Computed values

Ca3S4Sr in Cmmm by DFT (r2SCAN) => stiffness coefficient c11 111 GPa, stiffness coefficient c12 22.7 GPa, stiffness coefficient c13 43.4 GPa, stiffness coefficient c22 131 GPa, stiffness coefficient c23 23.0 GPa, stiffness coefficient c33 110 GPa
Ag6Ge2O7 in P21 by DFT (r2SCAN) => stiffness coefficient c11 84.8 GPa, stiffness coefficient c12 59.7 GPa, stiffness coefficient c13 57.8 GPa, stiffness coefficient c22 87.0 GPa, stiffness coefficient c23 66.2 GPa, stiffness coefficient c33 79.8 GPa
C18H4CuF10N2O4 in P-1 by r²SCAN+rVV10 => stiffness coefficient c24 -4.3 GPa, stiffness coefficient c25 -1.3 GPa, stiffness coefficient c26 -10.8 GPa, stiffness coefficient c34 -3.5 GPa, stiffness coefficient c35 -10.5 GPa, stiffness coefficient c36 0.7 GPa
O7S2Zn2 in P-1 by DFT (r2SCAN) => stiffness coefficient c24 0.8 GPa, stiffness coefficient c25 0.2 GPa, stiffness coefficient c26 -14.2 GPa, stiffness coefficient c34 12.1 GPa, stiffness coefficient c35 20.6 GPa, stiffness coefficient c36 -6.8 GPa
Ag2Ba3In in Cmmm by DFT (r2SCAN) => stiffness coefficient c11 43.4 GPa, stiffness coefficient c12 13.0 GPa, stiffness coefficient c13 17.9 GPa, stiffness coefficient c22 45.0 GPa, stiffness coefficient c23 16.7 GPa, stiffness coefficient c33 39.3 GPa
MnTeY3 in P21/m by r²SCAN+rVV10 => stiffness coefficient c46 -0.4 GPa
GaInS3TeZn in P1 by r²SCAN+rVV10 => stiffness coefficient c11 60.4 GPa, stiffness coefficient c12 32.5 GPa, stiffness coefficient c13 37.2 GPa, stiffness coefficient c22 62.6 GPa, stiffness coefficient c23 37.5 GPa, stiffness coefficient c33 63.7 GPa
Ti3NbRu4 in Pmmm by DFT (r2SCAN) => stiffness coefficient c44 150 GPa, stiffness coefficient c55 92.9 GPa, stiffness coefficient c66 92.9 GPa
C16H38Br2N2O2 in P-1 by r²SCAN+rVV10 => stiffness coefficient c11 23.2 GPa, stiffness coefficient c12 12.9 GPa, stiffness coefficient c13 12.0 GPa, stiffness coefficient c22 17.3 GPa, stiffness coefficient c23 8.3 GPa, stiffness coefficient c33 21.5 GPa
V3B2 in P4/mbm by DFT (r2SCAN) => stiffness coefficient c11 590 GPa, stiffness coefficient c12 104 GPa, stiffness coefficient c13 138 GPa, stiffness coefficient c33 493 GPa, stiffness coefficient c44 227 GPa, stiffness coefficient c66 192 GPa
V5O9 in P1 by r²SCAN+U => stiffness coefficient c44 87.6 GPa, stiffness coefficient c55 102 GPa, stiffness coefficient c66 106 GPa, stiffness coefficient c14 13.1 GPa, stiffness coefficient c15 16.5 GPa, stiffness coefficient c16 -21.9 GPa
LaTa3O9 in Pnma by DFT (r2SCAN) => stiffness coefficient c11 346 GPa, stiffness coefficient c12 127 GPa, stiffness coefficient c13 151 GPa, stiffness coefficient c22 442 GPa, stiffness coefficient c23 37.7 GPa, stiffness coefficient c33 306 GPa
NbPdSi in Pnma by DFT (r2SCAN) => stiffness coefficient c11 301 GPa, stiffness coefficient c12 174 GPa, stiffness coefficient c13 130 GPa, stiffness coefficient c22 283 GPa, stiffness coefficient c23 177 GPa, stiffness coefficient c33 334 GPa
MgMn2O6W in P21/c by r²SCAN+U => stiffness coefficient c46 1.8 GPa
Rb2SiP4O13 in P-1 by DFT (r2SCAN) => stiffness coefficient c44 11.2 GPa, stiffness coefficient c55 23.0 GPa, stiffness coefficient c66 38.9 GPa, stiffness coefficient c14 6.0 GPa, stiffness coefficient c15 -11.2 GPa, stiffness coefficient c16 -14.9 GPa
filled skutterudite LaOs4P12 in Im-3 by DFT (r2SCAN) => stiffness coefficient c11 345 GPa, stiffness coefficient c12 107 GPa, stiffness coefficient c44 122 GPa
P7Sn in P21/c by DFT (r2SCAN) => stiffness coefficient c46 3.5 GPa
C30H24Cl6N4O8Zn2 in P-1 by r²SCAN+rVV10 => stiffness coefficient c24 -2.8 GPa, stiffness coefficient c25 0.3 GPa, stiffness coefficient c26 9.4 GPa, stiffness coefficient c34 6.2 GPa, stiffness coefficient c35 -0.7 GPa, stiffness coefficient c36 -2.1 GPa
LaCu2Si in R-3m by DFT (r2SCAN) => stiffness coefficient c11 187 GPa, stiffness coefficient c12 67.6 GPa, stiffness coefficient c13 53.7 GPa, stiffness coefficient c33 137 GPa, stiffness coefficient c44 26.9 GPa, stiffness coefficient c14 1.5 GPa
In3Sc2Zn3 in Pmmm by DFT (r2SCAN) => stiffness coefficient c11 130 GPa, stiffness coefficient c12 48.9 GPa, stiffness coefficient c13 50.0 GPa, stiffness coefficient c22 132 GPa, stiffness coefficient c23 52.7 GPa, stiffness coefficient c33 129 GPa
Ge2Pt5Sr in Immm by DFT (r2SCAN) => stiffness coefficient c11 205 GPa, stiffness coefficient c12 114 GPa, stiffness coefficient c13 118 GPa, stiffness coefficient c22 330 GPa, stiffness coefficient c23 119 GPa, stiffness coefficient c33 219 GPa
Ga4Ru2Y3 in C2/m by DFT (r2SCAN) => stiffness coefficient c46 8.3 GPa
Sr4Al6O12Te in I-43m by DFT (r2SCAN) => stiffness coefficient c11 123 GPa, stiffness coefficient c12 69.8 GPa, stiffness coefficient c44 49.8 GPa
GaO8V3Zn2 in R-3 by r²SCAN+U => stiffness coefficient c15 -0.3 GPa